When Fr5CuO2Te in P4/mmm is calculated with HISS, the volume is 39.5 Å³ per atom.
We ran GFN1-xTB (tight binding) on AlB3P2As2 in P3m1 (-2% biaxial strain in the (0001) plane) and found that its volume is 14.0 Å³ per atom.
We ran MS0 on Ti2MoGa2 in No. 12 and found that its volume is 15.5 Å³ per atom.
We ran r2SCAN meta-GGA on Ga3AlP4 in Pmm2 and found that its volume is 20.3 Å³ per atom.